Calculated properties

crystal  system  functional  remark  QTAIM charge of the attacked P center [e]  q_Bader(double-bond O) [e]  atoms-in-molecules (AIM) net charge of the molecule's chlorine [e]  Bader charge of the transferred hydrogen [e]
P2O5-SiO2 glass with an atomic ratio Si:P of 8:1 (model composition Si32P4O74)  reaction P=O + HCl → P(Cl)-OH of one molecule with one P=O bond, at one 1.45 Å bond picked as typical, with the attacked P bonded to O at 1.45, O at 1.57, O at 1.58 and O at 1.58 Å, and the double bond's O to 1 P, in the product  r2SCAN+rVV10  the glass is a bond-switching model  3.55  -1.41  -0.57  0.66